DFT results

r²SCAN+rVV10 predicts that the reaction GeH2(g) + H* → GeH3* (insertion in a surface bond) at a surface Si atom that is rebonded to a step on H-covered Si(001)-2×1 with rebonded SB steps (4.73 nm² cell) has a zero-point correction to the activation barrier (from the adsorbed state) of -0.03 eV, a zero-point correction to the transition-state energy (relative to the separated reactants) of 0.06 eV, a zero-point correction to the adsorption energy before reaction of 0.09 eV and a zero-point correction to the reaction energy (from the separated reactants to the product) of 0.13 eV.
r²SCAN+rVV10 gives the etch step (*O)2SiF2 + HCl(g) → (*O)SiClF2 + *OH (HCl breaking the Si-O back bond) on hydroxylated α-quartz SiO2(0001) with 9.7 geminal silanols per nm² (1.44 nm² surface cell) (remark: the saddle covers only a later part of the step) a zero-point correction to the activation barrier (from the adsorbed state) of 0.08 eV and a zero-point correction to the transition-state energy (relative to the separated reactants) of 0.14 eV.
r²SCAN+rVV10 predicts that the etch step Cl2(g) → Cl (held as an anion, near the surface but with no covalent bond to it) + Cl (on the site's own Si and its neighbour Ge), with the surface's Si-Ge parted (the first reaction of Cl2 near the Si-Ge back bond of (*Ge)(*GeCl)(*Si)SiCl) on Si0.5Ge0.5(100) (2×1) reconstruction with one Cl on each atom of the dimers (1.22 nm² surface cell) (remark: one random arrangement of the alloy) has a zero-point correction to the activation barrier (from the adsorbed state) of -0.01 eV, a zero-point correction to the transition-state energy (relative to the separated reactants) of 0.00 eV, a zero-point correction to the adsorption energy before reaction of 0.01 eV and a zero-point correction to the reaction energy (from the separated reactants to the product) of 0.03 eV.